{"compound": "4H-SiC", "space_group": "No. 186", "system": "copper atom occupying a silicon lattice site (Cu_Si), charge-state-specific ground-state geometry", "method": "DFT (r2SCAN)", "remark": "not checked against measurements", "charge-state -2 relaxation volume, Fermi level pinned to the valence band edge [Å³]": 4.4, "trace of the relaxation volume tensor for q = -2, EF at the CBM [Å³]": 3.7, "strain derivative of the defect formation energy, dE_f/dε, for biaxial tension in the (001) plane, q = -2, EF at the VBM [meV/%]": -18, "rate of change of the formation energy with uniaxial-stress tensile strain along [100], q = -2, Fermi energy at the valence band edge, lowest value over orientations [meV/%]": -47, "maximum strain derivative of the defect formation energy over orientations, uniaxial tension along [100], charge state -2, Fermi level at the VBM [meV/%]": 13}
{"compound": "baddeleyite-type HfO2", "system": "sulfur atom occupying an oxygen lattice site (S_O), charge-state-specific ground-state geometry", "method": "DD-r²SCAN", "remark": "not checked against measurements", "relaxation volume in charge state 0 [Å³]": 2.8, "rate of change of formation energy with (001) in-plane biaxial tensile strain at charge 0 [meV/%]": -290, "strain coefficient of the formation energy for uniaxial stress along [100], tension positive, charge state q = 0 [meV/%]": -6}
{"compound": "Al", "space_group": "Fm-3m", "system": "Ir on Al's site", "method": "DFT-PBEsol", "remark": "this method missed its lab check", "relaxation volume [Å³]": -10.1, "rate of change of formation energy with (111) in-plane biaxial tensile strain [meV/%]": 58, "strain derivative of the defect formation energy under uniaxial tension along [100] [meV/%]": 15}
{"compound": "alpha-quartz SiO2", "system": "phosphorus atom occupying an oxygen lattice site (P_O), charge-state-specific ground-state geometry", "method": "hybrid DFT (HSE06)", "remark": "not checked against measurements", "charge-state -1 relaxation volume, Fermi level pinned to the valence band edge [Å³]": 28.6, "trace of the relaxation volume tensor for q = -1, EF at the CBM [Å³]": 11.8, "strain derivative of the defect formation energy, dE_f/dε, for biaxial tension in the (001) plane, q = -1, EF at the VBM [meV/%]": -117, "rate of change of the formation energy with uniaxial-stress tensile strain along [100], q = -1, Fermi energy at the valence band edge, lowest value over orientations [meV/%]": -79, "maximum strain derivative of the defect formation energy over orientations, uniaxial tension along [100], charge state -1, Fermi level at the VBM [meV/%]": -43}
{"compound": "InGaZnO4", "space_group": "No. 10", "system": "defect pair of hydrogen at an interstitial site and a lithium atom occupying a zinc lattice site (H_i–Li_Zn), ordered-cation model, ground-state structure for each q", "method": "hybrid DFT (HSE06)", "remark": "not checked against measurements", "relaxation volume in charge state 0 [Å³]": 0.0, "rate of change of formation energy with (001) in-plane biaxial tensile strain at charge 0 [meV/%]": 28, "strain coefficient of the formation energy for uniaxial stress along [100], tension positive, charge state q = 0 [meV/%]": 3}
{"compound": "fluorite CaF2", "system": "defect pair of a calcium vacancy defect and an oxygen atom occupying a fluorine lattice site (Vac_Ca–O_F), charge-state-specific ground-state geometry", "method": "DD-r²SCAN", "remark": "not checked against measurements", "charge-state -2 relaxation volume, Fermi level pinned to the valence band edge [Å³]": 19.5, "trace of the relaxation volume tensor for q = -2, EF at the CBM [Å³]": -3.2}
{"compound": "cubic Y2O3", "space_group": "No. 206", "system": "defect pair of a fluorine atom occupying an oxygen lattice site and a fluorine atom occupying an oxygen lattice site (F_O–F_O), charge-state-specific ground-state geometry", "method": "DD-r²SCAN", "remark": "not checked against measurements", "relaxation volume in charge state 0 [Å³]": 5.1, "minimum dE_f/dε over defect orientations for biaxial tensile strain in the (001) plane, charge state 0 [meV/%]": -64, "max. slope of formation energy vs. (001) biaxial tensile strain across orientational variants of the defect, charge 0 [meV/%]": -38, "rate of change of the formation energy with uniaxial-stress tensile strain along [110], q = 0, lowest value over orientations [meV/%]": -33, "rate of change of the formation energy with uniaxial-stress tensile strain along [110], q = 0, highest value over orientations [meV/%]": -8}
{"compound": "AlN", "system": "defect pair of a germanium atom occupying an aluminum lattice site and a carbon atom occupying a nitrogen lattice site (Ge_Al–C_N), charge-state-specific ground-state geometry", "method": "hybrid DFT (HSE06)", "remark": "not checked against measurements", "charge-state +1 relaxation volume, Fermi level pinned to the valence band edge [Å³]": 4.2, "trace of the relaxation volume tensor for q = +1, EF at the CBM [Å³]": 11.2, "strain derivative of the defect formation energy, dE_f/dε, for biaxial tension in the (001) plane, q = +1, EF at the VBM [meV/%]": -26, "rate of change of the formation energy with uniaxial-stress tensile strain along [100], q = +1, Fermi energy at the valence band edge, lowest value over orientations [meV/%]": -12, "maximum strain derivative of the defect formation energy over orientations, uniaxial tension along [100], charge state +1, Fermi level at the VBM [meV/%]": -8}